Formula & Space group & System & Functional & Remark & Result \\
\hline
rocksalt yttrium monosulfide & - & (001) top surface, current along [110], single crystal with fully diffuse surfaces & r²SCAN + a Boltzmann size-effect model & not checked against measurements; its bulk resistivity comes from a calculation that missed its lab check & square-wire resistivity at 295 K (5 nm wide) 43.4 μΩ cm; square-wire resistivity at 295 K (10 nm wide) 32.9 μΩ cm; square-wire resistivity at 295 K (20 nm wide) 28.0 μΩ cm \\
single Mg-for-Al substitution in the surface plane of NiAl(110) with mixed Al/Ni termination & - & - & r²SCAN+rVV10 on rescaled rev-vdW-DF2 geometries & the same calculation in rev-vdW-DF2 missed its lab check on pure metals & substitution energy (Mg taken from solid Mg, Al returned to solid Al) 0.47 eV; segregation energy (from the like site 4.2 Å deep, negative if this site is favored) -0.58 eV \\
the gas-phase dissociative electron attachment e⁻ + MgCl(NH2) → Mg(NH2)⁻ + Cl & - & - & ωB97M-V//ωB97X-D3(BJ) & not checked against measurements & thermochemical threshold energy at 0 K 3.86 eV \\
niobium (Nb) & Im-3m & freestanding [100]-oriented nanowire, 1.32 nm in diameter,, 25 atoms per repeat, 300 K, current along the wire & PBEsol on rescaled r²SCAN geometries & not checked against measurements; functionals differ widely on its moments; the k-mesh may miscount a channel & ballistic conductance (Fermi level shifted by -0.2 eV) 23.9 G₀; ballistic conductance (Fermi level shifted by -0.1 eV) 28.5 G₀; ballistic conductance (Fermi level shifted by +0.1 eV) 26.5 G₀; ballistic conductance (Fermi level shifted by +0.2 eV) 24.4 G₀ \\